DFT results

## monoclinic HfAgF$_7$ (P2$_1$, no. 4)
HSE results
calculated electronic band gap: 2.79 eV